Computed values

PBEsol run on Si3GeO8 (space group C2) finished: maximum zone-centre phonon frequency ω_max of the modelled cell = 1163 cm^-1, E_mix (ref. SiO2 and GeO2, both P41212) = 6.803 meV/atom